Simulation summary

compound & case & functional & remark & result \\
\hline
low-density a-InGaZnO$_{4}$ model with ρ = 4.75 g·cm⁻³ & O atom (bonded to 2 In and 1 Ga; 3.64 Å from the defect) at an O vacancy holding two H (charge +2; as one H on metal and a hydroxyl; the missing O was bonded to 1 Ga and 2 Zn; nearest metals Ga at 1.8 Å, Zn at 2.5 Å, Zn at 2.8 Å, In at 3.1 Å and Ga at 3.7 Å) & HSE06 on r²SCAN geometries & such values missed their lab check; a learned potential made the glass; the sign means little, as η is near 1 & quadrupole coupling C_Q of ¹⁷O -3.65 MHz \\
amorphous indium-zinc oxide (1:1 In:Zn) & O atom (bonded to 1 In and 3 Zn; 3.42 Å from the defect) at interstitial H (charge -1; as a hydroxyl; nearest metals Zn at 2.4 Å, Zn at 2.4 Å, Zn at 2.5 Å, In at 2.7 Å and In at 3.0 Å) & LAK on r²SCAN geometries & such values missed their lab check; a learned potential made the glass; it may ionize in a larger cell; metals trap two of the electrons, and in HSE06 such forms are almost never as stable as charge +1; the sign means little, as η is near 1 & quadrupole coupling C_Q of ¹⁷O 0.88 MHz \\
amorphous In-Ga oxide (In:Ga = 3:1) & O atom (bonded to 2 In and 1 Ga; 3.51 Å from the defect) at an O vacancy holding one H (charge -1; as H on metal; the missing O was bonded to 2 In and 1 Ga; nearest metals In at 2.0 Å, In at 2.0 Å, In at 3.4 Å, In at 3.4 Å and In at 3.5 Å) & LAK on r²SCAN geometries & such values missed their lab check; a learned potential made the glass; metals trap two of the electrons, and in HSE06 such forms are almost never as stable as charge +1 & quadrupole coupling C_Q of ¹⁷O 4.59 MHz \\
amorphous In-Ga oxide (In:Ga = 1:1) & O atom (bonded to 1 In and 2 Ga; 3.98 Å from the defect) at an O vacancy holding two H (charge 0; as two H on metals; the missing O was bonded to 2 In and 1 Ga; nearest metals Ga at 1.9 Å, In at 2.1 Å, In at 2.2 Å, Ga at 3.6 Å and In at 3.7 Å) & LAK on r²SCAN geometries & such values missed their lab check; a learned potential made the glass & quadrupole coupling C_Q of ¹⁷O 4.74 MHz \\
non-crystalline In–Ga–Zn oxide with [In]:[Ga]:[Zn] = 2:1:2 & O atom (bonded to 1 In and 3 Ga; 2.77 Å from the defect) at an O vacancy holding two H (charge +2; as one H on metal and a hydroxyl; the missing O was bonded to 2 In, 1 Ga and 1 Zn; nearest metals Zn at 1.9 Å, In at 2.2 Å, Ga at 2.4 Å, In at 2.6 Å and Zn at 3.2 Å) & r²SCAN & such values missed their lab check; a learned potential made the glass & quadrupole coupling C_Q of ¹⁷O 1.69 MHz; field-gradient asymmetry η 0.34 \\
non-crystalline In–Ga–Zn oxide with [In]:[Ga]:[Zn] = 3:2:1 & O atom (bonded to 2 In, 1 Ga and 1 Zn; 2.73 Å from the defect) at interstitial H (charge -1; as H on metal; nearest metals In at 1.7 Å, Zn at 2.8 Å, In at 3.1 Å, Ga at 3.2 Å and Ga at 3.2 Å) & r²SCAN & such values missed their lab check; a learned potential made the glass; usually not the lowest form at this charge & quadrupole coupling C_Q of ¹⁷O -3.33 MHz; field-gradient asymmetry η 0.43 \\
amorphous gallium-zinc oxide (2:1 Ga:Zn) & O atom (bonded to 2 Ga and 1 Zn; 2.44 Å from the defect) at interstitial H (charge -1; as H on metal; nearest metals Ga at 1.6 Å, Ga at 1.9 Å, Ga at 2.6 Å, Zn at 2.7 Å and Zn at 3.2 Å) & LAK on r²SCAN geometries & such values missed their lab check; a learned potential made the glass; usually not the lowest form at this charge & quadrupole coupling C_Q of ¹⁷O 4.68 MHz \\
non-crystalline In–Ga–Zn oxide with [In]:[Ga]:[Zn] = 4:2:3 & O atom (bonded to 3 In and 1 Ga; 2.89 Å from the defect) at an O vacancy (charge 0; the missing O was bonded to 2 In, 1 Ga and 1 Zn; nearest metals In at 1.7 Å, Zn at 1.9 Å, In at 2.5 Å, Ga at 2.6 Å and Zn at 3.5 Å) & r²SCAN & such values missed their lab check; a learned potential made the glass; it may ionize in a larger cell; the sign means little, as η is near 1 & quadrupole coupling C_Q of ¹⁷O 3.07 MHz; field-gradient asymmetry η 0.90 \\
non-crystalline In–Ga–Zn oxide with [In]:[Ga]:[Zn] = 1:1:4 & O atom (bonded to 2 Ga and 2 Zn; 3.09 Å from the defect) at interstitial H (charge -1; as a hydroxyl; nearest metals Zn at 2.4 Å, Zn at 2.5 Å, Ga at 2.5 Å, Ga at 2.8 Å and In at 3.2 Å) & HSE06 on r²SCAN geometries & such values missed their lab check; a learned potential made the glass; it may ionize in a larger cell; metals trap two of the electrons, and in HSE06 such forms are almost never as stable as charge +1; includes a lasting rearrangement of the glass & quadrupole coupling C_Q of ¹⁷O 4.79 MHz \\
non-crystalline In–Ga–Zn oxide with [In]:[Ga]:[Zn] = 1:3:2 & O atom (bonded to 1 Ga and 2 Zn; 3.91 Å from the defect) at interstitial H (charge +1; as a hydroxyl; nearest metals Ga at 2.3 Å, Zn at 2.4 Å, Zn at 2.7 Å, Zn at 2.7 Å and Ga at 3.2 Å) & LAK on r²SCAN geometries & such values missed their lab check; a learned potential made the glass & quadrupole coupling C_Q of ¹⁷O 5.70 MHz \\
amorphous indium-zinc oxide (1:5 In:Zn) & O atom (bonded to 1 In and 2 Zn; 3.73 Å from the defect) at an O vacancy (charge 0; the missing O was bonded to 4 Zn; nearest metals Zn at 1.4 Å, Zn at 1.7 Å, Zn at 2.1 Å, Zn at 2.5 Å and Zn at 3.6 Å) & r²SCAN & such values missed their lab check; a learned potential made the glass & quadrupole coupling C_Q of ¹⁷O 4.93 MHz; field-gradient asymmetry η 0.70 \\
amorphous In$_{2}$O$_{3}$ (a-In$_{2}$O$_{3}$) & O atom (bonded to 4 In at 2.05 to 2.29 Å), quenched structure 3, no defects & HSE06 on r²SCAN geometries & such values missed their lab check; a learned potential made the glass & quadrupole coupling C_Q of ¹⁷O -2.03 MHz \\